Ca4PtO6 (R-3c), (10-11) surface, ending in O over 2 Ca, from the bulk band edges / DFT-HSE06 / IP: 4.42 eV
(101)-oriented ZnGa2SiAs4 surface (I-42m), a half layer of Zn termination above As / DFT-r2SCAN / surface energy averaged over both terminations: 0.94 J m-2 / position of filled surface states above the valence band edge: 0.49 eV / mean tensile surface stress averaged over in-plane directions: 0.2 N/m
(001)-oriented ordered Sn0.5Ge0.5Te surface (Pnma), Ge termination above Te / r2SCAN+rVV10 / calculated surface electronic gap: 0.30 eV
(001)-oriented K2In2B2P4O16(OH)2 surface (P-1), O termination above K / DFT-r2SCAN / position of filled surface states above the valence band edge: 0.89 eV / bulk CBM minus lowest unoccupied surface-state energy: 0.13 eV / average surface stress (fxx + fyy)/2 (positive in tension): 1.5 N/m
(011)-oriented ScZr2Cu3Al3 surface (Amm2), Zr termination above Cu / DFT-r2SCAN / vacuum work function: 3.52 eV
Rb2Li2SiO4 (P-1), interstitial O / r2SCAN with HSE06 band edges / number of unpaired spins in charge state +1: 1 / number of unpaired spins in charge state 0: 0.00 / number of unpaired spins in charge state -1: 1 / number of unpaired spins in charge state -2: 0.00
TlAgTe (Pnma), Te on Tl's site / r2SCAN+rVV10 with HSE06 band edges / transition level ε(1+/1-) measured from the VBM: 0.22 eV / transition level ε(1+/1-) measured down from the CBM: 0.87 eV
Cu2CdSnSe2S2 (Fmm2), H in an interstitial position, in the growth that favours it most / r2SCAN with HSE06 band edges / E_f(q = +1, EF = E_VBM): 0.82 eV / E_f(q = 0, EF = E_VBM): 1.67 eV / E_f(q = -1, EF = E_VBM): 2.76 eV
GeAs2O4 (P21/c), F dopant on an O site, site 4e at 0.17 0.7 0.52 / r2SCAN with HSE06 band edges (remark: further charges may be stable) / zero-phonon line (ZPL) for electron capture at q = +1: 2.16 eV / Franck–Condon shift for electron capture at charge +1: 1.59 eV / average phonon energy ⟨ħω⟩ for electron trapping at a defect of charge +1: 27 meV / Huang–Rhys factor S (lower bound, electron capture, q = +1): 59.6 / classical NMP barrier (e⁻ capture, initial charge state +1): 0.05 eV
ordered CdSe0.2S0.8 (R3m), Li dopant on a Cd site, site 3a at 0 0 0.4 / r2SCAN+rVV10 with HSE06 band edges / transition level ε(0/1-) measured from the VBM: 0.14 eV / transition level ε(0/1-) measured down from the CBM: 1.57 eV
thoreaulite (SnTa2O6), Cl dopant on an O site, site 8f at 0.07 0.08 0.59 / DFT-HSE06 (remark: further charges may be stable) / transition level ε(1+/1-) measured from the VBM: 2.59 eV / transition level ε(1+/1-) measured down from the CBM: 0.44 eV
Na2Ba2UO2S4 (P-1), H in an interstitial position, in the growth that favours it most / r2SCAN with HSE06 band edges / defect formation energy at mid-gap: 0.73 eV